* single O2 molecule in an interstitial position in amorphous 1:3 In-Zn oxide, void-adjacent site where it sits as triplet O2 in charge state 0, one O not bonded to any metal, the other bonded to Zn at 2.47 Å: r2SCAN meta-GGA (remark: a learned potential made the glass; not checked against measurements, and a related check on crystals missed; one site in one model) transition level below conduction band (0/-1) 0.18 eV
* H interstitial in amorphous In-Ga-Zn-O (In:Ga:Zn = 10:1:1), 177-atom model no. 4: HSE06 (relaxed in HSE06) (remark: a learned potential made the glass; not checked against measurements; the RPA puts such levels lower in energy) transition level below conduction band (+1/-1, between each charge's most stable site, counting only the hydride at -1) -1.11 eV, transition level below conduction band (+1/-1, between each charge's most stable site) -0.89 eV